DFT results

[DFT-PBEsol] MgCdW2O8 (space group #3): mean Cd-site bond distance (CN = 6) = 2.253 angstrom
[rev-vdW-DF2] CdSnCl4 (space group #12): mean Cd-site bond distance (CN = 6) = 2.673 angstrom
[DFT-PBEsol] Cd2STe (space group C2/m): mean Cd-site bond distance (CN = 6) = 2.870 angstrom
[DFT-PBEsol] Pt2CdCoO4 (space group #10): mean Cd-site bond distance (CN = 6) = 2.204 angstrom
[DFT-PBE] Pb5CdS4Se2 (space group #12): mean Cd-site bond distance (CN = 6) = 2.881 angstrom
[DFT-PBEsol] ordered CdS0.4Se0.6 (space group #12): mean Cd-site bond distance (CN = 6) = 2.775 angstrom
[DFT-PBEsol] CdSnAl4O8 (space group C2/m): mean Cd-site bond distance (CN = 6) = 2.261 angstrom
[DFT-PBE] Mg6CdZnSe8 (space group #12): mean Cd-site bond distance (CN = 6) = 2.820 angstrom
[DFT-PBEsol] Cd3S2Se (space group #10): mean Cd-site bond distance (CN = 6) = 2.736 angstrom
[DFT (r2SCAN)] ordered CdS0.375Se0.625 (space group #12): mean Cd-site bond distance (CN = 6) = 2.805 angstrom